Calculated properties

Task: estimate the r²SCAN with spin-orbit coupling result for Nb$_2$SbH$_2$Te$_3$ in Pm, no. 6.
Answer: average band spin splitting at the Fermi energy calculated with r2SCAN 87 meV

Task: estimate the r²SCAN with spin-orbit coupling result for NbMoTe$_2$Se$_2$ in P$\bar{6}$m2, no. 187.
Answer: average band spin splitting at the Fermi energy calculated with r2SCAN 79 meV

Task: estimate the r²SCAN with spin-orbit coupling result for intermetallic MgPt$_2$Bi$_3$ in R3m, no. 160.
Answer: average band spin splitting at the Fermi energy calculated with r2SCAN 137 meV

Q: What does symmetry alone (an inversion centre) give for HfSiTe in P4/nmm, no. 129?
A: The average band spin splitting at the Fermi energy calculated with r2SCAN is 0.000 meV.

Q: What does r²SCAN with spin-orbit coupling give for PdSbTe in P213?
A: The average band spin splitting at the Fermi energy calculated with r2SCAN is 33 meV.

Task: estimate the r²SCAN with spin-orbit coupling result for tantalum hydride (Ta$_2$H) in Cm, no. 8.
Answer: average band spin splitting at the Fermi energy calculated with r2SCAN 35 meV

Q: What does r²SCAN with spin-orbit coupling give for intermetallic Nb$_2$IrPt$_2$Sn$_3$ in Imm2, no. 44?
A: The average band spin splitting at the Fermi energy calculated with r2SCAN is 76 meV.

Q: What does r²SCAN with spin-orbit coupling give for TlTa2Se4 in Imm2?
A: The average band spin splitting at the Fermi energy calculated with r2SCAN is 161 meV.

Task: estimate the r²SCAN with spin-orbit coupling result for palladium lead antimonide (PdPbSb) in F$\bar{4}$3m, no. 216.
Answer: average band spin splitting at the Fermi energy calculated with r2SCAN 41 meV

Task: estimate the r²SCAN with spin-orbit coupling result for lanthanum platinum germanide (LaPtGe) in P$\bar{6}$m2, no. 187.
Answer: average band spin splitting at the Fermi energy calculated with r2SCAN 139 meV

Task: estimate the r²SCAN with spin-orbit coupling result for hafnium iridium telluride (HfIrTe) in F$\bar{4}$3m, no. 216.
Answer: average band spin splitting at the Fermi energy calculated with r2SCAN 167 meV

Task: estimate the r²SCAN with spin-orbit coupling result for copper selenide (CuSe) in P$\bar{6}$m2, no. 187.
Answer: average band spin splitting at the Fermi energy calculated with r2SCAN 15 meV

Q: What does r²SCAN with spin-orbit coupling give for NbMoIrPt in Pmm2?
A: The average band spin splitting at the Fermi energy calculated with r2SCAN is 83 meV.

Task: estimate the r²SCAN with spin-orbit coupling result for intermetallic Au$_3$GaBi$_2$ in P3m1, no. 156.
Answer: average band spin splitting at the Fermi energy calculated with r2SCAN 185 meV

Task: estimate the r²SCAN with spin-orbit coupling result for hafnium gold antimonide (Hf$_2$AuSb$_3$) in P$\bar{4}$m2, no. 115.
Answer: average band spin splitting at the Fermi energy calculated with r2SCAN 85 meV

Task: estimate the r²SCAN with spin-orbit coupling result for palladium thallium antimonide (PdTlSb) in P2$_1$3, no. 198.
Answer: average band spin splitting at the Fermi energy calculated with r2SCAN 50 meV

Task: estimate the r²SCAN with spin-orbit coupling result for intermetallic CsAgBi$_3$ in I4mm, no. 107.
Answer: average band spin splitting at the Fermi energy calculated with r2SCAN 265 meV

Q: What does r²SCAN with spin-orbit coupling give for TaOsGe in F-43m?
A: The average band spin splitting at the Fermi energy calculated with r2SCAN is 131 meV.

Q: What does r²SCAN with spin-orbit coupling give for TaSeS in R3m, no. 160?
A: The average band spin splitting at the Fermi energy calculated with r2SCAN is 204 meV.

Task: estimate the r²SCAN with spin-orbit coupling result for lead tantalum sulfide (PbTaS$_2$) in P$\bar{6}$m2, no. 187.
Answer: average band spin splitting at the Fermi energy calculated with r2SCAN 125 meV

Task: estimate the r²SCAN with spin-orbit coupling result for tantalum molybdenum telluride (TaMoTe$_4$) in Pm, no. 6.
Answer: average band spin splitting at the Fermi energy calculated with r2SCAN 140 meV

Q: What does r²SCAN with spin-orbit coupling give for intermetallic NaAuPb in F$\bar{4}$3m, no. 216?
A: The average band spin splitting at the Fermi energy calculated with r2SCAN is 144 meV.

Q: What does r²SCAN with spin-orbit coupling give for intermetallic NbWMoRe in F$\bar{4}$3m, no. 216?
A: The average band spin splitting at the Fermi energy calculated with r2SCAN is 23 meV.

Task: estimate the r²SCAN with spin-orbit coupling result for lanthanum nickel iridium carbide (La$_2$NiIrC$_4$) in Pmm2, no. 25.
Answer: average band spin splitting at the Fermi energy calculated with r2SCAN 42 meV

Q: What does r²SCAN with spin-orbit coupling give for tantalum tungsten silicide (TaWSi) in P$\bar{6}$2m, no. 189?
A: The average band spin splitting at the Fermi energy calculated with r2SCAN is 107 meV.

Q: What does r²SCAN with spin-orbit coupling give for BiNbHTe in R3m?
A: The average band spin splitting at the Fermi energy calculated with r2SCAN is 153 meV.